r2SCAN+rVV10 run on BaTa2Se6 (space group P-31m) finished: mean atomic volume = 29.5 Å^3/atom
r2SCAN meta-GGA run on TiMnIrGa (space group I-4m2) finished: highest spin moment in any atom-centred sphere = 3.70 Bohr magnetons